Computed values

[HSE06] 4H-SiC [P63mc], Be on C's site, 4H polytype, charge +3, spin 1/2, on the quasi-cubic site of C, about C1 symmetry, nucleus: C with 4 Si at 1.85 to 1.89 Å, 1.85 Å from the atom with the most spin: isotropic HFCC for ¹³C = 19.3 MHz, b(¹³C) (where A∥ = a + 2b) = 4.12 MHz, local spin population from Voronoi analysis = 0.042 electrons, l = 0 projected spin population in the atom's PAW sphere = 0.003 electrons, atomic p spin population ρ_p (PAW sphere) = 0.019 electrons
[r²SCAN on HSE06 geometries] C [Fd-3m], Al on C's site next to B on C's site, charge -1, spin 1/2, about C3v symmetry, nucleus: C with 4 C at 1.53 to 1.55 Å, 2.57 Å from the atom with the most spin, mean of 6 alike (remark: in a test radical the isotropic part was over 25% off the all-electron value): isotropic HFCC for ¹³C = 4.37 MHz, b(¹³C) (where A∥ = a + 2b) = 1.04 MHz